{"formula": "Cs4Pd2Te3Se", "sg": "#12", "case": "Cm ordered phase, 0% dissimilar pairs", "xc": "r2SCAN", "hole mass (harmonic mean over directions) [m_e]": 2.066, "energy relative to the Pm order [meV/atom]": 2.238}
{"formula": "EuZnSbF", "sg": "#129", "xc": "r2SCAN", "volume [Å³ per atom]": 21.2}